Calculated properties

| Formula | Symmetry | Case | Method | Remark | Result |
|---|---|---|---|---|---|
| olivine-type Mg₂GeSe₄ | - | antisite selenium on the germanium sublattice | r²SCAN with HSE06 band edges | further charges may be stable | emission bandwidth at room temperature for hole capture by a center of charge -1 0.51 eV |
| Ag1 Cu2 P1 S4 | I4̄2m | hydrogen interstitial | r²SCAN with HSE06 band edges | - | emission bandwidth at room temperature for hole capture by a center of charge 0 0.40 eV |
| In2 Se4 Sr1 | Fddd | antisite selenium on the indium sublattice, Wyckoff position 32h (0.09, 0.0, 0.95) | r²SCAN+rVV10 with HSE06 band edges | further charges may be stable | emission FWHM at room temperature for electron capture in charge state 0 0.50 eV |
| K2Ge(IO3)6 | R-3 | Pm on K's site | r²SCAN with HSE06 band edges | further charges may be stable | emission bandwidth at room temperature for hole capture by a center of charge 0 0.67 eV |
| chalcopyrite CuGaSe2 | I-42d | interstitial Se | r²SCAN with HSE06 band edges | - | emission FWHM at room temperature for electron capture in charge state +1 0.22 eV |
| SbPS₄ (antimony thiophosphate) | P1̄ | antisite antimony on the sulfur sublattice, lattice site 2i, frac. coords [0.2, 0.87, 0.75] | r²SCAN+rVV10 with HSE06 band edges | - | emission FWHM at room temperature for electron capture in charge state 0 0.43 eV |
| CrVO4-type indium orthovanadate | - | substitutional tin on the indium site | r²SCAN with HSE06 band edges | - | emission bandwidth at room temperature for hole capture by a center of charge 0 0.46 eV |
| 3R-MoS2 | R3m | S vacancy, site 3a at 0 0 0.42 | DD-RSH-CAM | - | emission bandwidth at room temperature for hole capture by a center of charge -1 0.18 eV |
| Ga2 Mg1 N4 Si1 | I4̄2m | substitutional lithium on the magnesium site | r²SCAN with HSE06 band edges | further charges may be stable | emission FWHM at room temperature for electron capture in charge state 0 0.58 eV |
| alpha-Y₂TiO₅ | - | substitutional fluorine on the oxygen site, on the 4c site with fractional coordinates (0.49, 0.25, 0.11) | r²SCAN with HSE06 band edges | further charges may be stable | emission bandwidth at room temperature for hole capture by a center of charge 0 0.67 eV |
| tetragonal barium titanium oxide | - | substitutional copper on the titanium site | DD-RSH-CAM | further charges may be stable; By its imaginary polar vibration the perfect crystal would distort at 0 K, and these numbers are for the undistorted form | emission FWHM at room temperature for electron capture in charge state -1 0.69 eV |
| Li3AlF6 | Pna21 | F vacancy, site 4a at 0.03 0.1 0.64 | r²SCAN with HSE06 band edges | - | emission bandwidth at room temperature for hole capture by a center of charge 0 1.05 eV |
| B-tantalum(V) oxide | - | silicon interstitial | HSE | - | emission bandwidth at room temperature for hole capture by a center of charge +3 0.70 eV |
| Ba2YAlSe5 | P-1 | Mg on Al's site | r²SCAN+rVV10 with HSE06 band edges | further charges may be stable | emission FWHM at room temperature for electron capture in charge state 0 0.45 eV |
| AgAlO₂ (silver aluminum oxide) | P6₃/mmc | aluminum self-interstitial | r²SCAN with HSE06 band edges | further charges may be stable | emission FWHM at room temperature for electron capture in charge state +2 0.41 eV |
| O6 Sb1 Sc1 Ti1 | P3̄1c | oxygen vacancy defect | r²SCAN with HSE06 band edges | further charges may be stable | emission bandwidth at room temperature for hole capture by a center of charge 0 0.66 eV |
| Al2 Ca3 N4 | C2/c | substitutional manganese on the aluminum site | r²SCAN with HSE06 band edges | - | emission FWHM at room temperature for electron capture in charge state +1 0.59 eV |
| Mo4 O16 Rb4 Th1 | C2/c | oxygen self-interstitial | r²SCAN with HSE06 band edges | further charges may be stable | emission bandwidth at room temperature for hole capture by a center of charge -2 0.69 eV |
| rock-salt magnesia | - | substitutional copper on the magnesium site | r²SCAN with HSE06 band edges | - | emission bandwidth at room temperature for hole capture by a center of charge -1 0.74 eV |
| Ir1 S1 Si1 | P2₁/c | hydrogen interstitial | r²SCAN with HSE06 band edges | further charges may be stable | emission bandwidth at room temperature for hole capture by a center of charge -1 0.39 eV |
| YAG (Y3Al5O12) | Ia-3d | interstitial O | r²SCAN with HSE06 band edges | further charges may be stable | emission bandwidth at room temperature for hole capture by a center of charge -2 0.72 eV |
| O8 Sn3 Ti1 | Immm | substitutional nitrogen on the oxygen site, Wyckoff position 4h (0, 0.2, 0.5) | HSE | - | emission bandwidth at room temperature for hole capture by a center of charge -1 0.66 eV |
| Ca1 O6 Sr2 W1 | P2₁/c | substitutional lanthanum on the calcium site | r²SCAN with HSE06 band edges | further charges may be stable | emission bandwidth at room temperature for hole capture by a center of charge 0 0.64 eV |
| 4H-carborundum | - | substitutional cadmium on the carbon site, Wyckoff position 2b at (1/3, 2/3, 0.44) | HSE | further charges may be stable | emission FWHM at room temperature for electron capture in charge state +2 0.34 eV |